Simulation summary

When Mo2Ni6Ru3W (space group C2/m, No. 12) is calculated with r2SCAN, the average nearest-neighbor distance around W (CN = 12) is 2.601 Å and the average nearest-neighbor distance around Mo (CN = 12) is 2.603 Å. We ran PBEsol on Ba3Br4I4Sr (space group I4mm, No. 107) and found that its aggregate compressional wave velocity VP is 2.646 km s⁻¹, its transverse sound velocity vt of the polycrystalline aggregate is 1.157 km s⁻¹ and its ΘD (elastic) is 117.9 K. We ran r2SCAN on IrRu (space group R-3m, No. 166) and found that its electrical resistivity at 300 K is 7 μΩ-cm. We ran r2SCAN on Ti2S (space group P63/mmc) and found that its calculated density is 4.400 g/cm^3, its average nearest-neighbour interatomic distance is 2.470 Å, its lattice parameter a is 3.204 Å, its c-axis lattice parameter is 10.85 Å and its avg. NN distance at the Ti site (3 neighbors) is 2.470 Å. In the lab, Ti2S (Pnnm) shows a density of 4.6 g/cm³.